DFT results

DFT (r2SCAN) run on β-Si3N4 in P63/m, C on N's site next to interstitial O, charge -1, on the N site with 3 Si at 1.73 to 1.74 Å (remark: such values missed their lab check) finished: initial-state N 1s binding-energy shift from the perfect crystal (one atom 4.1 Å from the defect's centre) = -0.99 eV
DFT (r2SCAN) run on wurtzite GaN in P63mc, Sn on Ga's site next to interstitial N, charge 0 (remark: such values missed their lab check) finished: initial-state N 1s binding-energy shift from the perfect crystal (one atom 3.2 Å from the defect's centre) = -0.32 eV, initial-state N 1s binding-energy shift from the perfect crystal (one atom 3.4 Å from the defect's centre) = 0.11 eV, initial-state N 1s binding-energy shift from the perfect crystal (one atom 3.5 Å from the defect's centre) = -0.32 eV, initial-state N 1s binding-energy shift from the perfect crystal (one atom 3.9 Å from the defect's centre) = -0.26 eV, initial-state N 1s binding-energy shift from the perfect crystal (one atom 4.0 Å from the defect's centre) = 0.01 eV, initial-state N 1s binding-energy shift from the perfect crystal (one atom 4.2 Å from the defect's centre) = 0.20 eV